A surface O atom (bonded to 3 Hf, and to Al of the adsorbate; 1.1 Å below the adsorbate-free surface's top heavy atom) beside intact adsorbed AlCl3 on hydroxylated monoclinic HfO₂ (-111) facet with 2.3 terminal OH and 2.3 μ-OH groups per nm² (adsorbate coverage of 0.76 per nm²) was studied in HSE06 ΔSCF on r²SCAN+rVV10 geometries (remark: its lab check passed, but had no case like this), where its EB(O 1s) (adsorbate-free surface E_vac = 0, calibrated to one experimental line) equals 535.33 eV and its O 1s CLS relative to the substrate component equals 0.13 eV.